First-principles data

Crystal & Case & Theory & Rh-L bond length in the reactant (L = leaving ligand, bound through O) [angstrom] & Total Wiberg-Mayer bond order to the dissociating ligand & Σq_Bader over the atoms of the leaving ligand, reactant state [e] & D$_e$ (frozen fragment geometries) [kJ mol⁻¹] \\
\hline
gas-phase reaction Rh(thd)(cod) → Rh(cod) + thd & cod: 1,5-cyclooctadiene, thd: 2,2,6,6-tetramethyl-3,5-heptanedionato & PBE0-D3(BJ) & 2.032 & 0.69 & -0.63 & 492 \\